Computed values

DFT (PBEsol) gives La5YO9 (space group Cm, #8) ((010)-plane biaxial strain: -2.4%) a volume of 15.1 Å³ per atom.